{"formula": "trigonal Pb₂GeBr₆", "sg": "P-31m", "xc": "r2SCAN+rVV10", "lattice constant a [Å]": 7.370, "c [Å]": 6.367}
{"formula": "SnGe5", "sg": "P21/m", "xc": "r2SCAN", "lattice constant a [Å]": 7.155, "cell length b [Å]": 4.120, "c [Å]": 10.09}
{"formula": "orthorhombic NbPtSi", "sg": "Pnma", "case": "tantalum incorporated on the niobium sublattice (Ta_Nb), site fraction 1/8", "xc": "r2SCAN", "lattice constant a [Å]": 6.461, "cell length b [Å]": 3.817, "c [Å]": 7.386, "average distance from the impurity site to the 13 nearest atoms [Å]": 2.898, "ΔV/V (per-atom volumes) [%]": -0.085}
{"formula": "KAuCdS2", "sg": "P2/c", "xc": "HSE06", "lattice constant a [Å]": 6.988, "cell length b [Å]": 5.585, "c [Å]": 7.157, "mass density [g/cm³]": 5.055, "⟨d_NN⟩ [Å]": 2.554, "angle between the a and c axes of the conventional cell [deg]": 104.0}
{"formula": "monoclinic In₃GaAl₄Sb₈", "sg": "Pm", "xc": "r2SCAN", "lattice constant a [Å]": 7.735, "cell length b [Å]": 4.464, "c [Å]": 14.80}
{"formula": "orthorhombic ScNiZn₄", "sg": "Pmma", "case": "lanthanum incorporated on the scandium sublattice (La_Sc), site fraction 1/4", "xc": "r2SCAN", "lattice constant a [Å]": 7.233, "cell length b [Å]": 3.981, "c [Å]": 6.505, "mean nearest-neighbor distance d_NN of the dopant site [Å]": 2.561, "ΔV/V (per-atom volumes) [%]": 4.077}
{"formula": "WMo3Se4Te4", "sg": "Pmm2", "xc": "r2SCAN+rVV10", "lattice constant a [Å]": 3.427, "cell length b [Å]": 13.78, "c [Å]": 5.913}
{"formula": "tetragonal CaCu₂SiS₄", "sg": "I-42m", "xc": "r2SCAN", "lattice constant a [Å]": 5.894, "c [Å]": 9.006}
{"formula": "monoclinic MgZnSi₂O₆", "sg": "C2/c", "xc": "HSE06", "lattice constant a [Å]": 9.745, "cell length b [Å]": 9.145, "c [Å]": 5.304, "mass density [g/cm³]": 3.644, "⟨d_NN⟩ [Å]": 1.693, "angle between the a and c axes of the conventional cell [deg]": 111.2}
{"formula": "L12 TiPd3", "sg": "Pm-3m", "case": "Na substituting for Ti, 25% Na", "xc": "r2SCAN", "lattice constant a [Å]": 3.910, "average distance from the impurity site to the 12 nearest atoms [Å]": 2.812, "ΔV/V (per-atom volumes) [%]": 1.355}
{"formula": "cubic HfRu₃C", "sg": "Pm-3m", "case": "zirconium incorporated on the hafnium sublattice (Zr_Hf), site fraction 1/8", "xc": "r2SCAN", "lattice constant a [Å]": 4.061, "average distance from the impurity site to the 12 nearest atoms [Å]": 2.878, "ΔV/V (per-atom volumes) [%]": 0.113}
{"formula": "trigonal Ni₂AuSn₂", "sg": "P3m1", "xc": "r2SCAN", "lattice constant a [Å]": 4.287, "c [Å]": 5.310}
{"formula": "orthorhombic Ti₂AgAl₃", "sg": "Cmmm", "xc": "r2SCAN", "lattice constant a [Å]": 3.955, "cell length b [Å]": 12.42, "c [Å]": 3.919, "mass density [g/cm³]": 4.910, "⟨d_NN⟩ [Å]": 2.784, "minimum interatomic distance [Å]": 2.784}
{"formula": "monoclinic CdZn₄Se₄Te", "sg": "C2", "xc": "r2SCAN", "lattice constant a [Å]": 5.830, "cell length b [Å]": 29.34, "c [Å]": 4.115, "mass density [g/cm³]": 5.437, "⟨d_NN⟩ [Å]": 2.502, "mean bond length at the Se site for 4-fold coordination [Å]": 2.495}
{"formula": "Zr2Ta3C5", "sg": "R-3m", "xc": "r2SCAN", "lattice constant a [Å]": 3.216, "c [Å]": 39.54}
{"formula": "Ca2RhAgN", "sg": "P4/mmm", "case": "Cd substituting for Ca, 1 in 12", "xc": "r2SCAN", "lattice constant a [Å]": 5.007, "c [Å]": 3.785, "average distance from the impurity site to the 2 nearest atoms [Å]": 2.571, "ΔV/V (per-atom volumes) [%]": -0.849}
{"formula": "monoclinic germylpotassium", "sg": "P2₁/m", "xc": "HSE06", "lattice constant a [Å]": 4.826, "cell length b [Å]": 5.452, "c [Å]": 6.997, "mass density [g/cm³]": 2.200, "⟨d_NN⟩ [Å]": 1.859, "angle between the a and c axes of the conventional cell [deg]": 109.7}
{"formula": "orthorhombic TiMo₃Te₈", "sg": "Pmm2", "case": "iodine incorporated on the tellurium sublattice (I_Te) (site 3 of 4), site fraction 1/16", "xc": "r2SCAN+rVV10", "lattice constant a [Å]": 3.575, "cell length b [Å]": 14.07, "c [Å]": 6.247, "average distance from the impurity site to the 3 nearest atoms [Å]": 2.790, "ΔV/V (per-atom volumes) [%]": 0.683}
{"formula": "hexagonal Nb₂CoNi₃", "sg": "P6₃/mmc", "xc": "r2SCAN", "lattice constant a [Å]": 4.757, "c [Å]": 7.820}
{"formula": "pyrite-type GeN₂", "sg": "Pa-3", "case": "fluorine incorporated on the nitrogen sublattice (F_N), dopant: F, 12.5%", "xc": "HSE06", "lattice constant a [Å]": 4.718, "mean nearest-neighbor distance d_NN of the dopant site [Å]": 2.072, "ΔV/V (per-atom volumes) [%]": 3.964}
{"formula": "MgLaYAl", "sg": "F-43m", "xc": "r2SCAN", "lattice constant a [Å]": 7.562, "mass density [g/cm³]": 4.287, "⟨d_NN⟩ [Å]": 3.274, "minimum interatomic distance [Å]": 3.274}
{"formula": "monoclinic ZrSn₃S₄Se₄", "sg": "C2/m", "case": "arsenic incorporated on the sulfur sublattice (As_S) (next to 3 Sn), dopant: As, 12.5%", "xc": "r2SCAN", "lattice constant a [Å]": 13.25, "cell length b [Å]": 7.521, "c [Å]": 7.738, "average distance from the impurity site to the 3 nearest atoms [Å]": 2.701, "ΔV/V (per-atom volumes) [%]": 0.848}
{"formula": "monoclinic ZrTiSeTe₃", "sg": "Pm", "xc": "r2SCAN+rVV10", "lattice constant a [Å]": 6.606, "cell length b [Å]": 3.820, "c [Å]": 6.647, "angle between the a and c axes of the conventional cell [deg]": 90.06}
{"formula": "Ru4Ir", "sg": "R-3m", "case": "Cu substituting for Ir, 1 in 7", "xc": "r2SCAN", "lattice constant a [Å]": 2.679, "c [Å]": 32.89, "average distance from the impurity site to the 12 nearest atoms [Å]": 2.701, "ΔV/V (per-atom volumes) [%]": -0.389}